DFT results

crystal; case; functional; remark; IIR per cell (E ⊥ surface) [km/mol]
hydroxylated monoclinic HfO2(-111), with 2.3 terminal OH and 2.3 bridging OH per nm²; "band of the skeletal bend at Mo bonded to four F and three O (mixed with the Mo-F stretch of F bonded to Hf and Mo; skeletal bend at Hf bonded to two F and six O; one mode per cell) at the reacting site after the step O-MoF5* + H2O → O-MoF4(OH)* + HF (earlier: MoF6 binds at O-H and loses F as HF), 1.3 nm² cell"; DFT (PBEsol); "not checked against measurements; other bonds also changed, which the equation doesn't show; the product may have lower forms; less sure, as it couples to atoms that were held"; 0.4
hydroxylated α-Al2O3(0001), with 15.3 bridging OH per nm²; "band of the bend of OH bonded to two Al (the 2nd highest in wavenumber of 3 such; one mode per cell) at the reacting site before the step Ru(dmbd)(CO)3 → Ru(dmbd)(CO)2* + CO (dmbd = 2,3-dimethylbutadiene), 1.4 nm² cell"; DFT (PBEsol); "not checked against measurements; less sure, as it couples to atoms that were held"; 0.0